DFT results

When 3R-WS2 in R3m (-3% biaxial strain parallel to (0001)) is calculated with GFN1-xTB (tight binding), the energy difference ΔE with respect to the unstrained lattice is 24.45 meV atom⁻¹ and the average of the two in-plane principal stresses (tension taken as positive) is -8.109 GPa.

We ran PBEsol on YSc3AlN5 in Imm2 (-1.2% biaxial strain parallel to (010)) and found that its energy difference ΔE with respect to the unstrained lattice is 5.044 meV atom⁻¹ and its average of the two in-plane principal stresses (tension taken as positive) is -5.916 GPa.

We ran PET-MAD-S 1.6 (machine-learned potential) on inverse spinel Mg2SnO4 in Imma (+4.5% shear, axes [010] and [001]) and found that its energy difference ΔE with respect to the unstrained lattice is 7.547 meV atom⁻¹ and its tangential stress is 4.664 GPa.

When CdHgBr2I2 in P-4m2 (-3% biaxial strain parallel to (001)) is calculated with PBE+D3(BJ), the energy difference ΔE with respect to the unstrained lattice is 4.452 meV atom⁻¹ and the average of the two in-plane principal stresses (tension taken as positive) is -0.652 GPa.

We ran r2SCAN on CsKBr2 in P-3m1 (+0.75% biaxial strain in the (0001) plane) and found that its energy difference ΔE with respect to the unstrained lattice is 0.236 meV atom⁻¹ and its average of the two in-plane principal stresses (tension taken as positive) is 0.160 GPa.

When Fe2PtPdNi8 in Pm (-4.5% axial strain along [001] at fixed cross-section) is calculated with PBE (remark: doubtful), the energy difference ΔE with respect to the unstrained lattice is 25.59 meV atom⁻¹.

When stishovite (SiO2) in P42/mnm (+2.25% shear strain between [110] and [001]) is calculated with PET-OMat-S (machine-learned potential), the energy difference ΔE with respect to the unstrained lattice is 2.924 meV atom⁻¹ and the tangential stress is 5.159 GPa.

When WMo2Si6 in C222 (under biaxial strain of -4.5% in the (001) plane, other dimensions fixed) is calculated with PBE, the energy difference ΔE with respect to the unstrained lattice is 98.29 meV atom⁻¹ and the average of the two in-plane principal stresses (tension taken as positive) is -29.00 GPa.

When ordered CdS0.4Se0.6 in C2/m (+2.25% shear, axes [100] and [010]) is calculated with r2SCAN, the energy difference ΔE with respect to the unstrained lattice is 1.289 meV atom⁻¹ and the tangential stress is 0.836 GPa.

When cubic SrTiO3 in Pm-3m (-1% biaxial strain in the (001) plane) is calculated with PET-OMAD-S (machine-learned potential), the energy difference ΔE with respect to the unstrained lattice is 2.788 meV atom⁻¹ and the average of the two in-plane principal stresses (tension taken as positive) is -3.881 GPa.

When hexagonal Na3Sb (+1.6% biaxial strain parallel to (0001)) is calculated with PET-OMAD-S (machine-learned potential), the energy difference ΔE with respect to the unstrained lattice is 2.402 meV atom⁻¹ and the average of the two in-plane principal stresses (tension taken as positive) is 0.806 GPa.

When ZnSnO3 in R3c ([0001] axis strained uniaxially by -0.75%) is calculated with PET-OMAD-S (machine-learned potential), the energy difference ΔE with respect to the unstrained lattice is 0.326 meV atom⁻¹ and the uniaxial stress σ (positive in tension) is -1.248 GPa.

When NaLuO2 in I41/amd (under biaxial strain of +2.25% in the (001) plane, other dimensions fixed) is calculated with PBE, the energy difference ΔE with respect to the unstrained lattice is 11.72 meV atom⁻¹ and the average of the two in-plane principal stresses (tension taken as positive) is 6.327 GPa.

When ordered Mg0.75Zn0.25O in Pm-3m ([111] axis strained uniaxially by +1.2%) is calculated with LDA+U, the energy difference ΔE with respect to the unstrained lattice is 1.178 meV atom⁻¹ and the uniaxial stress σ (positive in tension) is 3.935 GPa.

We ran PET-OMat-S (machine-learned potential) on monoclinic HfO2 in P21/c (-2% biaxial strain parallel to (001)) and found that its energy difference ΔE with respect to the unstrained lattice is 11.93 meV atom⁻¹ and its average of the two in-plane principal stresses (tension taken as positive) is -8.317 GPa.

We ran MEAM (force field) on 10H-SiC in P3m1 (+3.6% biaxial strain in the (0001) plane, other dimensions held) and found that its energy difference ΔE with respect to the unstrained lattice is 48.78 meV atom⁻¹ and its average of the two in-plane principal stresses (tension taken as positive) is 19.50 GPa.

When ordered Zr0.25Ti0.75O2 in P-4m2 (-1.2% biaxial strain parallel to (110)) is calculated with PBE, the energy difference ΔE with respect to the unstrained lattice is 2.429 meV atom⁻¹ and the average of the two in-plane principal stresses (tension taken as positive) is -2.424 GPa.

When wurtzite Si0.5Ge0.5 in P63mc (+1.2% biaxial strain parallel to (0001)) is calculated with PBEsol, the energy difference ΔE with respect to the unstrained lattice is 3.773 meV atom⁻¹ and the average of the two in-plane principal stresses (tension taken as positive) is 2.321 GPa.

When ordered Zr0.75Hf0.25O2 in P-4m2 (+2.25% biaxial strain parallel to (001)) is calculated with PBE, the energy difference ΔE with respect to the unstrained lattice is 18.95 meV atom⁻¹ and the average of the two in-plane principal stresses (tension taken as positive) is 11.44 GPa.

When ScIn3O6 in R3 (+0.8% biaxial strain in the (0001) plane) is calculated with MACE-MPA-0 (machine-learned potential), the energy difference ΔE with respect to the unstrained lattice is 1.534 meV atom⁻¹ and the average of the two in-plane principal stresses (tension taken as positive) is 2.368 GPa.

We ran TPSS on In2AlAsSb2 in F222 (-3% biaxial strain parallel to (001)) (remark: doubtful) and found that its energy difference ΔE with respect to the unstrained lattice is 16.07 meV atom⁻¹.

We ran PET-OMat-S (machine-learned potential) on ordered ZnS0.8Se0.2 in I-4m2 (under biaxial strain of +2.4% in the (001) plane, other dimensions fixed) and found that its energy difference ΔE with respect to the unstrained lattice is 10.37 meV atom⁻¹ and its average of the two in-plane principal stresses (tension taken as positive) is 3.144 GPa.

We ran PET-OMat-S (machine-learned potential) on MgZn5O6 in P3m1 (+2% biaxial strain parallel to (0001)) and found that its energy difference ΔE with respect to the unstrained lattice is 6.334 meV atom⁻¹ and its average of the two in-plane principal stresses (tension taken as positive) is 3.972 GPa.

When Ta5Nb2Ru7 in P4/mmm (+4.5% biaxial strain in the (001) plane, other dimensions held) is calculated with MACE-MPA-0 (machine-learned potential), the energy difference ΔE with respect to the unstrained lattice is 80.77 meV atom⁻¹ and the average of the two in-plane principal stresses (tension taken as positive) is 15.84 GPa.